Within PBE, the (11-20) surface of ScCuTe2 in P3m1 (6.4 Å film) is found to have an electron affinity χ of 4.38 eV.
Within r²SCAN+D3(BJ)-ATM, the (11-20) surface of Ga5PAs4 in R3m (4.0 Å film) is found to have an electron affinity χ of 3.65 eV.
Within vdW-DF-cx, a sheet of Hf2SSe3 in P-3m1 (1 layer) is found to have an electron affinity χ of 5.14 eV.
Within PBE, the (110) surface of strontium carbonate (SrCO$_3$) in Pnma (film 5.6 angstroms in thickness) is found to have an electron affinity χ of 2.30 eV.
The (001) surface of KSbSe$_2$ in P2/c (film 12.5 angstroms in thickness) was studied in PBE, where its electron affinity χ equals 3.83 eV.
In experiments on LiNbO3 (R3c), the electron affinity is 1.5 eV. Within HSE06@PBE, the (10-11) surface of ilmenite-type LiNbO3 in R-3 (17.3 Å film) is found to have an electron affinity χ of 3.01 eV.
Within LDA, the (11-20) surface of CdHgS2 in P3m1 (4.2 Å film) is found to have an electron affinity χ of 4.07 eV.
The (11$\bar{2}$0) surface of Al$_2$PAs in P3m1 (film 6.0 angstroms in thickness) was studied in HSE06@PBE, where its electron affinity χ equals 4.20 eV.
Within HSE06@PBE, a (11$\bar{2}$0) thin film of CdHgTe$_2$ (≈7-Å-thick layer, film plane {110} in the underlying cubic frame) is found to have an electron affinity χ of 3.90 eV.
When HfO2 (phase not stated) is measured, the electron affinity is 2.7 eV. A 2D slab of hafnium oxide (HfO$_2$) in P$\bar{3}$m1 (2 layers thick) was studied in HSE06@PBE, where its electron affinity χ equals 2.55 eV.
The (11$\bar{2}$0) surface of In$_2$PAs in P3m1 (film 6.3 angstroms in thickness) was studied in PBE0@PBE, where its electron affinity χ equals 3.69 eV.
A sheet of Sn2SSe3 was studied in HSE06 (remark: doubtful), where its electron affinity χ equals 5.03 eV.
The (11$\bar{2}$0) surface of Na$_2$ClBr in R$\bar{3}$m (film 4.0 angstroms in thickness) was studied in PBE+D4, where its electron affinity χ equals 2.10 eV.
Within HSE06@PBE, neutral As on the In site ($\mathrm{As_{In}}$) (next to 1 As and 5 Br) in a sheet of Bi$_2$In$_2$As$_3$Br$_3$ (20 atoms per supercell) (remark: doubtful) is found to have an electron affinity χ of 4.67 eV.
Within LDA, the (110) surface of Pb$_2$TeS in P4/mmm (film 6.3 angstroms in thickness) is found to have an electron affinity χ of 3.81 eV.
Within PBE, a 2D slab of molybdenum disulfide (MoS$_2$) is found to have an electron affinity χ of 4.11 eV.
A 2D slab of tungsten sulfoselenide (WSeS) in C2/m (2 layers thick) was studied in LDA, where its electron affinity χ equals 4.07 eV.
Within HSE06, the (11$\bar{2}$0) surface of strontium digermanide (SrGe$_2$) in P$\bar{3}$m1 (film 4.1 angstroms in thickness) is found to have an electron affinity χ of 3.52 eV.
Within PBE, the (001) surface of PtPdSe$_2$S$_2$ in P2$_1$/c (film 11.2 angstroms in thickness) is found to have an electron affinity χ of 4.79 eV.
Within LDA, a 2D slab of BiSbTe$_3$ is found to have an electron affinity χ of 4.53 eV.
Within RPBE, the (100) surface of CdZn2S3 in I-4m2 (3.9 Å film) is found to have an electron affinity χ of 3.24 eV.
Within PBE, the (001) surface of lanthanum niobate (LaNbO$_4$) in I4$_1$/a (film 5.9 angstroms in thickness) is found to have an electron affinity χ of 2.61 eV.
The (010) surface of Ga$_3$PAs$_2$ in Imm2 (film 5.9 angstroms in thickness) was studied in PBE+D3, where its electron affinity χ equals 4.72 eV.
Within PBE0@PBE, the (010) surface of Cd2ZnSeTe2 in Imm2 (6.6 Å film) is found to have an electron affinity χ of 3.46 eV.